Calculated properties

## Si(100)-(2×1):F with F–Si–Si–F dimers, surface Si atom (bonded to H and 3 Si; 1.5 Å below the adsorbate-free surface's top heavy atom) beside reacted SiH3(NiPr2) (split into C6H16FNSi (with F from the slab, with no bond to the surface) and H (on Si)), coverage 0.85 per nm²
r2SCAN+rVV10 results
remark: other products may be lower
bond length Si-H: 1.48 Å
shortest bond length Si-Si: 2.35 Å
longest bond length Si-Si: 2.41 Å